Formula; Symmetry; Case; Functional; Remark; Result
m-hafnium(IV) oxide; -; mercury substituting for hafnium, net spin moment: 1 μB for charge -3, 0 μB for charge -4, metastable defect configuration for charge -4; HISS; "one charge is never the lowest (negative U); such values missed their lab check"; "Franck–Condon relaxation energy in charge state -3 after a vertical transition from charge state -4 2.14 eV; Franck–Condon relaxation energy in charge state -4 after a vertical transition from charge state -3 1.63 eV"
4H-carborundum; -; tantalum interstitial, spin-polarized, total moment 1 μB at charge state +4 and 0 μB at charge state +3; DD-r2SCAN; "the same atoms are lower as another defect; an unsure charge correction; such values missed their lab check"; "Franck–Condon relaxation energy in charge state +4 after a vertical transition from charge state +3 0.44 eV; HR factor, q = +4, starting at the q = +3 geometry 17; effective phonon energy ħΩ in charge state +4, along the +4/+3 configuration coordinate 22 meV; Franck–Condon relaxation energy in charge state +3 after a vertical transition from charge state +4 0.50 eV; HR factor, q = +3, starting at the q = +4 geometry 18; effective phonon energy ħΩ in charge state +3, along the +4/+3 configuration coordinate 24 meV"
InGaZnO4; P2/m; Zn on Ga's site next to a vacancy of O, with its cations ordered, on the O site with 2 Ga + 2 Zn neighbours at a mean 1.99 Å, net spin 1 μB at charge 0 and 0 μB at charge -1; HISS; "one charge is never the lowest (negative U); such values missed their lab check"; "Franck–Condon relaxation energy in charge state 0 after a vertical transition from charge state -1 1.39 eV; HR factor, q = 0, starting at the q = -1 geometry 64; effective phonon energy ħΩ in charge state 0, along the 0/-1 configuration coordinate 19 meV; Franck–Condon relaxation energy in charge state -1 after a vertical transition from charge state 0 1.07 eV; HR factor, q = -1, starting at the q = 0 geometry 42; effective phonon energy ħΩ in charge state -1, along the 0/-1 configuration coordinate 21 meV"
low quartz (silicon(IV) oxide); -; hydrogen interstitial, spin-polarized, total moment 0 μB at charge state +1 and 1 μB at charge state 0; r2SCAN meta-GGA; "a lower electronic state was found; one charge is never the lowest (negative U); from an extrapolated curve; such values missed their lab check"; Franck–Condon relaxation energy in charge state 0 after a vertical transition from charge state +1 3.94 eV